Compound  Symmetry  expt.  Method  Result
As2CaIn2  R-3m, #166  -  rev-vdW-DF2  theoretical density 5.17 g/cm^3; signed distance to the hull of all other phases (positive above) -30 meV/atom; electronic DOS g(E_F) 0.01 per eV per atom
Ni3S2  R32  density 5.82 g/cm³ (heazlewoodite, directly measured, natural mineral), cohesive energy 4.3 eV per atom  r²SCAN  theoretical density 6.07 g/cm^3; signed distance to the hull of all other phases (positive above) -43 meV/atom; cohesive energy 4.41 eV per atom; electronic DOS g(E_F) 0.40 per eV per atom
YCuW2O8  P-1  -  r²SCAN+rVV10  theoretical density 7.10 g/cm^3; cohesive energy 6.49 eV per atom
Na2Zn  Pnma  -  r²SCAN+rVV10  theoretical density 2.17 g/cm^3; signed distance to the hull of all other phases (positive above) 134 meV/atom; cohesive energy 1.22 eV per atom; electronic DOS g(E_F) 0.40 per eV per atom
K2P2Zr  Ibam, #72  -  r²SCAN+rVV10  theoretical density 2.43 g/cm^3; signed distance to the hull of all other phases (positive above) 50 meV/atom; cohesive energy 3.83 eV per atom
Cl4Cu3Rb  I222, #23  -  r²SCAN+rVV10  theoretical density 3.67 g/cm^3; signed distance to the hull of all other phases (positive above) 49 meV/atom; cohesive energy 3.33 eV per atom
Li2WO4 (lithium tungstate)  I-4, #82  -  r²SCAN  theoretical density 5.97 g/cm^3; cohesive energy 5.57 eV per atom
Ca2SbTe4Tl  Cmmm, #65  -  r²SCAN+rVV10  theoretical density 5.83 g/cm^3; signed distance to the hull of all other phases (positive above) 12 meV/atom; cohesive energy 3.52 eV per atom
K2Ag3BH4  P3m1  -  r²SCAN+rVV10  theoretical density 3.78 g/cm^3; cohesive energy 2.92 eV per atom; electronic DOS g(E_F) 0.161 per eV per atom
ThW2O8 (thorium tungstate)  P-3m1, #164  -  r²SCAN  theoretical density 6.52 g/cm^3; signed distance to the hull of all other phases (positive above) 62 meV/atom; cohesive energy 6.82 eV per atom
ReZn  P-6m2, #187  -  GGA-PBEsol  theoretical density 14.67 g/cm^3; electronic DOS g(E_F) 0.62 per eV per atom
LiBeBi  Pnma  -  r²SCAN+rVV10  theoretical density 6.57 g/cm^3; signed distance to the hull of all other phases (positive above) 206 meV/atom; cohesive energy 2.76 eV per atom